Calculated properties

r²SCAN run on GaAs (gallium arsenide), complex formed by an O substitutional on As and a Si substitutional on Ga, charge +2, Cs symmetry, local vibrational mode: the 2nd highest of 4 finished: harmonic vibrational frequency shift on substituting ³⁰Si for the defect's ²⁸Si = -10.7 1/cm, harmonic wavenumber shift Δν on substituting ¹⁸O for ¹⁶O at the defect's oxygen site = -1.4 1/cm
r²SCAN run on GaN (gallium nitride), complex formed by a Si substitutional on Ga and a Zn substitutional on Ga, charge 0, C1 symmetry, local vibrational mode: the 8th highest of 8, in a phonon gap (remark: its lab check passed, but had no case like this) finished: harmonic vibrational frequency shift on substituting ³⁰Si for the defect's ²⁸Si = -4.9 1/cm